At the HSE level, an O atom (bonded to 3 Hf at 2.10 to 2.12 Å; 1.7 Å into the amorphous HfO2 from the interface) in a stack of amorphous InGa3Zn2O8 with an amorphous HfO2 overlayer (remark: one small model of the interface) shows a net charge on O from ground-state IAO population analysis of -0.78 e. At the r2SCAN + transition-state theory level, H interstitial in 3:1:1 (In:Ga:Zn) amorphous In-Ga-Zn oxide (168-atom sample no. 7) (remark: a learned potential made the glass; the activation energy is too high, to judge by measurements) shows a common logarithm of the defect's diffusion coefficient in cm² s⁻¹, charge state +1, 100 °C of -17.7, a common logarithm of the defect's diffusion coefficient in cm² s⁻¹, charge state +1, 200 °C of -14.2, a common logarithm of the defect's diffusion coefficient in cm² s⁻¹, charge state +1, 300 °C of -12.0 and a common logarithm of the defect's diffusion coefficient in cm² s⁻¹, charge state +1, 400 °C of -10.4. At the ωB97X-D3(BJ) level, gaseous RuMe(CO)2⁺ (singlet, cation of: dicarbonyl(methyl)ruthenium) shows a zero-point vibrational energy (ZPVE) of 1.466 eV. At the ωB97M-V//r2SCAN+rVV10 level, SiHMe3 adsorbed on bare Si0.5Ge0.5(100), with buckled dimers (p(2×2)) (coverage 0.82 per nm², intact) (remark: the same calculation in r2SCAN+rVV10 missed its lab check; one random arrangement of the alloy) shows an adsorption energy, negative when adsorption is favourable of -0.94 eV. At the HSE level, tin incorporated on the hafnium sublattice in monoclinic hafnium(IV) oxide (charge +1, spin 1/2, about C1 symmetry, nucleus: Sn with 7 O at 2.03 to 2.33 Å, part of the defect, 2.16 Å from the atom with the most spin) (remark: the isotropic part lacks core polarization) shows a principal ¹¹⁹Sn hyperfine coupling constant of smallest magnitude of 117 MHz, a principal ¹¹⁹Sn hyperfine coupling constant of intermediate magnitude of 121 MHz and a largest-magnitude ¹¹⁹Sn A-tensor principal component of 134 MHz. According to RPBE//rev-vdW-DF2, SiCl2SiCl3 adsorbed on Si-terminated C54-TiSi2(111) (remark: the same calculation in rev-vdW-DF2 missed its lab check) has an E_form (ref. HCl(g), SiH4(g), H2(g)) of -3.28 eV. At the RPBE//rev-vdW-DF2 level, Mo(110): BH2OC(CH3)(CHC(CH3)(O))* -> BHOC(CH3)(CHC(CH3)(O))* + H* (remark: not checked against measurements) shows an energy of reaction with all species adsorbed separately of -0.28 eV. At the optB88-vdW//rev-vdW-DF2 level, Nb2P in Pmma, no. 51 (remark: not checked against measurements) shows a ΔH_f(298 K) from Nb(s) and P(s, black), harmonic approximation of -0.806 eV atom⁻¹. At the ωB97M-V//ωB97X-D3(BJ) level, the gas-phase protolysis RhCp(CO)2 + HCl → RhCl(CO)2 + CpH (remark: this method missed its lab check on transition metals' reaction enthalpies) shows a ΔH_rxn at 298 K of 98.1 kJ mol⁻¹, a reaction Gibbs free energy (T = 100 °C, p = 1 bar) of 84.7 kJ mol⁻¹, a reaction Gibbs free energy (T = 200 °C, p = 1 bar) of 81.1 kJ mol⁻¹, a reaction Gibbs free energy (T = 300 °C, p = 1 bar) of 77.6 kJ mol⁻¹ and a reaction Gibbs free energy (T = 400 °C, p = 1 bar) of 74.3 kJ mol⁻¹. According to DD-PBE0 on r2SCAN geometries, an extra Mg atom in fluorosilicate glass (SiOF) with 7% F (charge +1, Fermi level at mid-gap, mean over cells' lowest sites) (remark: not checked against measurements; the glass is a bond-switching model) has an E_sol vs. isolated Mg atom of -1.49 eV. According to rev-vdW-DF2//r2SCAN+rVV10, MoF6 adsorbed on a full inhibitor layer of 3-hexyne (bound by hexyne → C6H9* + ½ H2; 2.8 per nm²) on bare TiN(100) (1.78 nm² cell) (remark: not checked against measurements; its electronic state is in doubt) has an energy of molecular adsorption, with negative values meaning bound of -2.75 eV. At the rev-vdW-DF2 level, AlH2(Me-amd) adsorbed on Al-terminated RuAl(100) (Me-amd: N,N'-dimethylacetamidinate) (remark: this method missed its lab check) shows a surface binding energy of the adsorbate, E_b (negative if bound) of -2.48 eV and a formation energy w.r.t. Al(s) + CH4(g) + NH3(g) + H2(g) of 1.62 eV. According to transition-state theory on r2SCAN-D4//PBE0-D3(BJ), the gas-phase reaction La(iPr)3 → LaH(iPr)2 + propene (remark: not checked against measurements; the saddle lies below the separated products) has a log10[k∞(200 °C)/s⁻¹] of 5.8, a log10[k∞(300 °C)/s⁻¹] of 7.2 and a log10[k∞(400 °C)/s⁻¹] of 8.1. According to transition-state theory on rev-vdW-DF2//r2SCAN+rVV10, the reaction O-H* + Mo(MeCp)(CO)2(NO) → O-Mo(CO)2(NO)* + MeCpH (Mo(MeCp)(CO)2(NO) = dicarbonyl(methylcyclopentadienyl)(nitrosyl)molybdenum) at a full inhibitor layer of aniline (bound by aniline + OH* → C6H6N* + H2O; 4.5 per nm²) on amorphous Al2O3 film surface with an areal OH density of 7.2/nm² (1.11 nm² cell, gas at 10 Pa) (remark: not checked against measurements; from a constrained structure, not a true saddle; one patch of a glass that a learned potential made; the slab has a lower form; with estimated vibrations) has a log10 k_fwd (k_fwd in s⁻¹, adsorbed reactant) at 250 °C of -61.8. According to r²SCAN, polar orthorhombic Hf0.5Zr0.5O2 with Ce substituting for 6.25% of the cations ((001) film at -1% biaxial strain, one quasi-random Hf15Zr15Ce2O64 cell, uniform polarization reversal with the polar and spacer layers swapping roles) (remark: not checked against measurements) has a ferroelectric switching barrier of 52.3 meV per formula unit, an energy of the switched state relative to the initial state, with the dopant sites unchanged of -0.4 meV per formula unit and a switched charge density along c divided by two (P_s) of 52.6 μC/cm². According to RPBE//r2SCAN+rVV10, hydroxylated monoclinic ZrO2 (-111) slab, 4.5 bridging OH per nm², 3.0 OH per nm² replaced by Cl (1.33 nm² cell) has a surface-modification-induced change in vacuum level relative to the electrostatic potential at the slab center of 1.07 eV.